Simulation summary

Crystal  Space group  Theory  Remark  Total magnetic moment per atom [μB per atom]
hafnium tungsten nitride (HfWN₂)  P6₃/mmc, no. 194  r²SCAN  -  0.00
monoclinic MnSb₂S₄  -  r2SCAN+rVV10  -  0.00
PrSF  P4/nmm, no. 129  r²SCAN  4f moments left out  0.00
barium nickel arsenide (BaNi₃As₃)  Pm3̄n, no. 223  r²SCAN  -  0.00
cobalt beryllium phosphide (Co₄Be₃P)  Im3̄m, no. 229  r²SCAN  -  0.00
Na₆VO₅Br  F4̄3m, no. 216  r²SCAN  -  0.00
yttrium telluride (Y₂Te₃)  Cmcm, no. 63  r²SCAN  -  0.00
barium silver zinc phosphide (Ba₃AgZnP₃)  P2₁/m, no. 11  r2SCAN+rVV10  -  0.00
iron fluoride (FeF₃)  Pm3̄m, no. 221  PBE  -  0.00
CaN  R-3m  HSE06  -  0.00
HfZr4Sb4  Cmcm  r²SCAN  -  0.00
cobalt manganese selenide (CoMn₃Se₄)  I4̄2m, no. 121  r2SCAN+rVV10  -  0.25
potassium silver fluoride (K₂AgF₆)  I4/mmm, no. 139  r2SCANh  -  0.00
strontium gadolinium iron oxide (SrGd₂Fe₂O₇)  P4₂/mnm, no. 136  HSE06  -  0.00
sodium iron oxide (NaFe₁₁O₁₆)  Cm, no. 8  r2SCAN+U  -  0.54
Yb₂U₃O₂N₃  I4/mmm, no. 139  r²SCAN  -  0.00
cesium lead copper chloride (Cs₂PbCuCl₆)  I4/mmm, no. 139  r2SCAN+rVV10  -  0.00
potassium nickel fluoride (KNi₂F₆)  I4̄m2, no. 119  HSE06  -  0.00
copper chloride (Cu₃Cl₄)  I4̄2m, no. 121  r2SCAN+rVV10  the magnetic order is undecided  0.14
intermetallic NbNiIr  Imm2, no. 44  r²SCAN  -  0.00
intermetallic SrMgTl  Imm2, no. 44  r²SCAN  -  0.00
PtTeI₈  C2, no. 5  optB86b-vdW  -  0.00
Cs₂CaI₂Cl₂  I4/mmm, no. 139  r²SCAN  -  0.00
niobium cobalt rhodium boride (Nb₂CoRhB₂)  P2₁/m, no. 11  r²SCAN  -  0.00